{"formula": "free-standing (011) slab of polar orthorhombic (Pca21) HfO2 with 8 cation layers", "case": "polar axis [001], positive face: F⁻ added, negative face: O → F, 1 each per 37 Å²", "xc": "HSE06 on r2SCAN+rVV10 geometries", "remark": "not checked against measurements; the k-mesh can miss a band edge", "ionisation energy EI on the P+ side [eV]": 8.99, "VBM depth below the vacuum level of the negative polar face [eV]": 6.75, "EA (positive polar face) [eV]": 3.78, "electron affinity (EA) on the face with negative polarisation charge [eV]": 1.55, "theoretical bandgap (counting any surface states) [eV]": 5.20}
{"formula": "freestanding (010)-oriented antipolar Pbca ZrO2 thin film with a thickness of 6 cation layers", "case": "H2O adsorbed on both surfaces at 5 per 51 Å² each, indexed to lattice parameters 10.1, 5.3 and 5.1 Å", "xc": "r2SCAN+rVV10", "remark": "the same calculation in HSE06 missed its lab check; some molecules are loosely bound and turn easily; sensitive to the arrangement of H; the k-mesh can miss a band edge", "IE from the bulk valence band edge (two-face mean) [eV]": 6.63}